Co(CO)3 + CH3OH → CoH(CH3O)(CO)3 (gas phase, oxidative addition)
functional: ωB97X-D3(BJ)
remark: the path may end in a higher isomer of the product
Hirshfeld charge at the Co center of the product: 0.06 e